Calculated properties

| crystal | theory | thermal trap depth (1st electron) [eV] | vertical excitation energy of the first trapped electron to the conduction band edge [eV] | binding energy [eV] |
|---|---|---|---|---|
| three-coordinated oxygen next to tin and lanthanum in polar-phase HfO2 with Δμ(O) set to −2 eV | VASP (HSE06 single points, Freysoldt) | 0.842 | 2.11 | -0.00182 |